Calculated properties

HSE06 run on TaW3S2Se6 (space group Pm), neutral Se-on-W antisite (site 2 of 3), 24-atom cell finished: density of states within about 0.4 eV of the Fermi level = 0.111 states/eV per atom
HSE06 run on WSi2C3 (space group P3m1, trigonal), neutral H interstitial, periodic cell with 24 atoms finished: density of states within about 0.4 eV of the Fermi level = 0.178 states/eV per atom
PBEsol run on fluorite-type CoSi2 (space group Fm-3m, cubic), Cd replacing Si, 25% Cd substitution finished: density of states within about 0.4 eV of the Fermi level = 0.587 states/eV per atom
r2SCAN run on NiPtAgCuAl4 (space group Pmm2, orthorhombic) finished: density of states within about 0.4 eV of the Fermi level = 0.287 states/eV per atom, energy of mixing from Pt2AgCuAl4 and Ni2AgCuAl4 in the Pmm2 structure = 12.67 meV/atom
LDA run on Ti3GaC (space group Cmmm, orthorhombic), neutral Ti interstitial, periodic cell with 30 atoms (remark: doubtful: the average over energy may be far from the value at the Fermi level itself, and can even change the other way) finished: density of states within about 0.4 eV of the Fermi level = 0.703 states/eV per atom
PBEsol run on MgMn5Se6 (space group P-62m, hexagonal) finished: density of states within about 0.4 eV of the Fermi level = 0.481 states/eV per atom, spin polarisation near the Fermi level = -27.13 %, largest spin moment on one atom = 4.165 μB
HSE06 run on ordered MoVS1.5Te2.5 (space group P3m1, trigonal) finished: density of states within about 0.4 eV of the Fermi level = 0.120 states/eV per atom, spin polarisation near the Fermi level = -3.17 %, largest spin moment on one atom = 1.352 μB
LDA run on MoFe2Al (space group Fm-3m, cubic) (remark: not the ground state) finished: density of states within about 0.4 eV of the Fermi level = 1.014 states/eV per atom, spin polarisation near the Fermi level = 34.21 %, largest spin moment on one atom = 0.409 μB
r2SCAN run on WAl12 (space group Im-3, cubic), Cu replacing Al, 1 out of 48 finished: density of states within about 0.4 eV of the Fermi level = 0.356 states/eV per atom
r2SCAN+D3(BJ)-ATM+SOC run on Ru2PtGa3 (space group P4/mmm) finished: density of states within about 0.4 eV of the Fermi level = 0.442 states/eV per atom
HSEsol run on D024 TiPt3 (space group P63/mmc, hexagonal), Au replacing Pt (site 1 of 2), 1 out of 24 finished: density of states within about 0.4 eV of the Fermi level = 0.268 states/eV per atom
PBEsol run on Y3Cu2Ga9 (space group C2/m, monoclinic), Sn replacing Ga (6-fold site), 1 out of 18 finished: density of states within about 0.4 eV of the Fermi level = 0.311 states/eV per atom